Simulation summary

Formula & Space group & Case & Functional & Remark & Result \\
\hline
D1a WNi$_4$ & - & (110)-oriented surface, 8.0 Å thick film & vdW-DF & - & mean density of states in a window of roughly ±0.2 eV centred on E$_F$ 1.138 states/eV per atom \\
orthorhombic Fe$_3$CoPtNi & #38 & (010)-oriented surface, 3.7 Å thick film & DFT-PBE & - & mean density of states in a window of roughly ±0.2 eV centred on E$_F$ 1.225 states/eV per atom; degree of spin polarisation around E$_F$ -72.77 %; largest on-site spin moment 3.001 μ_B \\
trigonal Au$_3$Mg$_2$ & #164 & (0001)-oriented surface, 5.6 Å thick film & DFT (LDA) & doubtful & mean density of states in a window of roughly ±0.2 eV centred on E$_F$ 0.339 states/eV per atom \\
TaWN2 & P3m1 & (11-20) surface, 6.1 Å film & DFT-PBE & - & mean density of states in a window of roughly ±0.2 eV centred on E$_F$ 0.379 states/eV per atom \\